ion-pair process e⁻ + MoH(CO)4 → [MoH(CO)3]⁻ + [CO]⁺ + e⁻ (gas phase)
functional: CCSD(T)//ωB97X-D3(BJ)
remark: not checked against measurements
thermochemical threshold at 0 K: 12.36 eV

gas-phase dissociative electron attachment e⁻ + Si(CH2tBu)(OMe)3 → Si(OMe)3 + CH2tBu⁻
functional: ωB97M-V//ωB97X-D3(BJ)
remark: not checked against measurements
thermochemical threshold at 0 K: 4.01 eV

the gas-phase dissociative ionization e⁻ + ZnH(OH) → ZnH + OH⁺ + 2 e⁻
functional: ωB97M-V//ωB97X-D3(BJ)
remark: not checked against measurements
thermochemical threshold at 0 K: 17.32 eV

the gas-phase dissociative electron attachment e⁻ + SnPhCl3 → SnPhCl2 + Cl⁻
functional: ωB97M-V//ωB97X-D3(BJ)
remark: not checked against measurements
thermochemical threshold at 0 K: 0.18 eV

gas-phase dissociative ionization e⁻ + CuF(dmap) → CuF⁺ + dmap + 2 e⁻, dmap: 1-dimethylamino-2-propoxo
functional: PBE0-D3(BJ)//ωB97X-D3(BJ)
remark: not checked against measurements
thermochemical threshold at 0 K: 13.67 eV

gas-phase DEA reaction POF3 + e⁻ → POF2⁻ + F
functional: CCSD(T)//ωB97X-D3(BJ)
remark: not checked against measurements
thermochemical threshold at 0 K: 2.84 eV

gas-phase dissociative ionization e⁻ + InEtCl2 → InEtCl⁺ + Cl + 2 e⁻
functional: r2SCAN-D4//ωB97X-D3(BJ)
remark: not checked against measurements
thermochemical threshold at 0 K: 10.74 eV

gas-phase dissociative ionization e⁻ + RuCpH(CO) → RuH(CO) + Cp⁺ + 2 e⁻
functional: r2SCAN-D4//ωB97X-D3(BJ)
remark: not checked against measurements
thermochemical threshold at 0 K: 11.84 eV